Hf3Ge2 in P4/mbm, beryllium-for-germanium substitution, site fraction 1/12
functional: PBEsol
density of states within about 0.4 eV of the Fermi level: 0.675 states/eV per atom

ScZnGe in P63/mmc
functional: PBEsol
density of states within about 0.4 eV of the Fermi level: 0.246 states/eV per atom

TiAgIn in P63/mmc, (11-20) surface plane, d_slab = 9.3 Å
functional: r2SCAN
mean distance to the nearest neighbour: 2.808 Å
distance between the film's outermost nuclei: 7.465 Å
shortest distance between two atoms: 2.662 Å

Cs2LiFeCl6, (110)-oriented film, thickness ≈ 14 Å, Br substituted for the outermost Cl
functional: PBEsol
mean distance to the nearest neighbour: 2.616 Å
height between the outermost atoms: 14.27 Å
distance from a replaced site to the nearest atom of the rest of the film: 2.393 Å